Calculated properties

Task: estimate the HSE06 on r2SCAN+rVV10 geometries result for a free-standing (110) film of 8 cation layers cut from monoclinic (P21/c) ZrO2 (at -3% biaxial strain, bare) (remark: not checked against measurements; the k-mesh can miss a band edge).
Answer: Eea relative to the bulk conduction-band edge (mean of both sides) 1.30 eV

Task: estimate the HSE06 on r2SCAN+rVV10 geometries result for an unsupported 6-cation-layer Hf0.5Zr0.5O2 (100) slab cleaved from the antipolar Pbca phase (indexed on a 10.0 × 5.2 × 5.1 Å cell, Hf and Zr in alternate planes, with 3 H2O taken up on each face per 27 Å² cell) (remark: not checked against measurements; some molecules are loosely bound and turn easily; sensitive to the arrangement of H; the k-mesh can miss a band edge).
Answer: bulk-based electron affinity of the surface with the higher vacuum level 3.08 eV and electron affinity from the bulk CBM at the surface with the lower vacuum level 1.68 eV

Task: estimate the HSE06 on r2SCAN+rVV10 geometries result for a freestanding rutile-type GeO2 (P42/mnm) nanosheet with (100) faces and a thickness of 5 cation layers (bare) (remark: not checked against measurements; the k-mesh can miss a band edge).
Answer: Eea relative to the bulk conduction-band edge (mean of both sides) 5.85 eV

Q: What does r2SCAN+rVV10 give for a freestanding rutile-type TiO2 (P42/mnm) nanosheet with (001) faces and a thickness of 5 cation layers (bare) (remark: not checked against measurements; the k-mesh can miss a band edge)?
A: The Eea relative to the bulk conduction-band edge (mean of both sides) is 3.45 eV.

Task: estimate the one-shot HSE06 on r2SCAN+rVV10 orbitals and geometries result for a free-standing (001) film of 4 cation layers cut from antipolar orthorhombic (Pbca) HfO2 (indexed on a 10.0 × 5.2 × 5.0 Å cell, bare) (remark: not checked against measurements; the k-mesh can miss a band edge).
Answer: Eea relative to the bulk conduction-band edge (mean of both sides) 1.35 eV

Q: What does one-shot HSE06 on r2SCAN+rVV10 orbitals and geometries give for a free-standing (-201) film of 6 cation layers cut from β (C2/m) Ga2O3 (indexed on a 12.2 × 3.0 × 5.8 Å cell, at -2% biaxial strain, bare) (remark: not checked against measurements; the k-mesh can miss a band edge)?
A: The Eea relative to the bulk conduction-band edge (mean of both sides) is 4.97 eV.

Q: What does one-shot HSE06 on r2SCAN+rVV10 orbitals and geometries give for a free-standing (100) film of 6 cation layers cut from θ (C2/m) Al2O3 (indexed on a 11.8 × 2.9 × 5.6 Å cell, in-plane lattice relaxed, with areas as cut, bare) (remark: not checked against measurements; the k-mesh can miss a band edge)?
A: The Eea relative to the bulk conduction-band edge (mean of both sides) is 1.31 eV.

Task: estimate the one-shot HSE06 on r2SCAN+rVV10 orbitals and geometries result for a substrate-free cubic CeO2 film (Fm-3m fluorite phase, (110) orientation, 8 cation layers) (with 1 H2O taken up on each face per 42 Å² cell) (remark: not checked against measurements; sensitive to the arrangement of H; one-shot gaps come out too wide in this compound; the k-mesh can miss a band edge).
Answer: bulk-based electron affinity of the surface with the higher vacuum level 2.49 eV and electron affinity from the bulk CBM at the surface with the lower vacuum level 2.45 eV